At the HISS level, a near-interfacial O vacancy in the Al₂O₃/In₀.₅Ga₀.₅As(001) heterostructure (As-terminated substrate) (3.6 Å into the amorphous Al2O3 from interface 2, the lower As-terminated (001) face of In0.5Ga0.5As against Al2O3, at a site bonded to 3 Al) (remark: one site in one model; includes a wider rearrangement of the stack; not converged with the cell's size; a lower structure may be missing; the same calculation in HSE06 missed its lab check) shows an effective correlation energy U for defect charge q = +1 of -1.58 eV. According to HISS, self-trapped holes (a peroxide at charge +2) in amorphous In-Ga oxide (In:Ga = 1:5) (on atoms within a few Å of an O site at the top of the valence band, originally bonded to Ga at 1.77 Å, Ga at 1.78 Å) (remark: a learned potential made the glass; not checked against measurements, and a related check on crystals missed; a single hole may be bound too weakly; one site in one model) has an effective two-electron correlation energy (U_eff) of -0.65 eV. At the r²SCAN level, O-vacancy defect near the interface of an amorphous La₂O₃ film on amorphous SiO₂ (6.0 Å into the amorphous SiO2 from interface 1, at a site bonded to 2 Si) (remark: one site in one model; the same calculation in HSE06 missed its lab check) shows an effective correlation energy U for defect charge q = +1 of -0.52 eV, an effective correlation energy U for defect charge q = 0 of 5.98 eV and an effective correlation energy U for defect charge q = -1 of -1.71 eV. According to HISS, a Ga vacancy near the HfO₂/GaN(0001) interface (6.1 Å into the GaN from interface 1, the Ga face, (0001), of GaN against HfO2, at a site bonded to 4 N) (remark: one site in one model; a broken-symmetry spin state; the same calculation in HSE06 missed its lab check) has an effective correlation energy U for defect charge q = 0 of 0.53 eV. At the HSE level, a-Ga-Zn-O (Ga:Zn = 1:2) containing an O_i defect (at a site where it rests at charge 0 as a peroxide ion, with O bonded to Ga at 1.94 Å, Ga at 1.94 Å, and O bonded to Zn at 2.05 Å, Zn at 2.06 Å) (remark: a learned potential made the glass; not checked against measurements, and a related check on crystals missed; a single hole may be bound too weakly; one site in one model; a lower form exists; includes a lasting rearrangement of the glass) shows an effective two-electron correlation energy (U_eff) of -0.46 eV. According to HSE, interstitial H near the interface of Al2O3 on In-terminated InAs(001) (2.0 Å into the InAs from interface 2, the lower cation-terminated (001) face of InAs against Al2O3, bonded to 1 As at charge +1, bonded to 1 In at charge -1) (remark: one site in one model; includes a wider rearrangement of the stack; not converged with the cell's size; this method missed its lab check) has an effective correlation energy U for defect charge q = 0 of -1.10 eV. At the r²SCAN level, an N vacancy near the interface of Si₃N₄ deposited on the polar faces of Al₀.₂₅Ga₀.₇₅N (5.9 Å into the Al0.25Ga0.75N from interface 2, the N face, (000-1), of Al0.25Ga0.75N against Si3N4, at a site bonded to 2 Al + 2 Ga) (remark: one site in one model; the same calculation in HSE06 missed its lab check) shows an effective correlation energy U for defect charge q = 0 of 0.33 eV. According to HISS, Si-on-C substitution near the interface of a nitrided SiO₂ layer on 4H-SiC(112̄0) (3.8 Å into the 4H-SiC from interface 2, at a site bonded to 4 Si) (remark: one site in one model; the same calculation in HSE06 missed its lab check) has an effective correlation energy U for defect charge q = +1 of 0.50 eV.